DFT results

Calculations on NiRuWSi3 in R3m, #160 with PET-OMat-S (machine-learned potential) yield a lowest optical phonon at the zone centre (negative if imaginary) of 96.50 cm⁻¹.
Calculations on AgZrSb in Pnma, #62 with PET-OMat-S (machine-learned potential) (remark: without LO-TO splitting) yield a top optical phonon of 182 cm-1.
With GGA-PBEsol, we obtain for Fe5Si in P-3m1, #164 ((0001) biaxial strain, ε = +1%) a volume of 10.8 Å³/atom.
Calculations on Al6W2Ta in C222, #21 with GGA-PBEsol yield a reflectance at 589 nm of 48.80 %, a refractive index at 589 nm of 2.527, an extinction coefficient at 589 nm of 2.702, a refractive index at 193 nm of 1.776 and an extinction coefficient at 193 nm of 3.343.